Calculated properties

According to SCAN, ordered InP0.25Sb0.75 (P3m1) (remark: doubtful: it includes the strain energy of another functional's geometry) has a ΔHf of -0.17 eV/atom.
According to GGA-PBE, PbSi2CGe2 (P3m1) has a ΔHf of 0.28 eV/atom.
At the GGA-PBE level, yttrium sesquioxide (R-3m) shows a ΔHf of -2.68 eV/atom. Experimentally, Y2O3 (C-type, Ia-3) has a formation enthalpy of -1905 kJ/mol.
According to MACE-MPA-0 (machine-learned potential), GaB2Sb3 (P3m1) has a ΔHf of 0.31 eV/atom.
According to GGA-PBEsol, ordered Hf0.25Ti1.75N (Imm2) has a ΔHf of -1.46 eV/atom.
According to r²SCAN, Ca4AlBi (P4mm) has a ΔHf of -0.48 eV/atom.
At the PBE+U level, AgCuVF6 (P42nm) shows a ΔHf of -2.27 eV/atom.
At the RPBE level, 3R-MoSSe (R3m) (remark: doubtful: it includes the strain energy of another functional's geometry) shows a ΔHf of -0.66 eV/atom.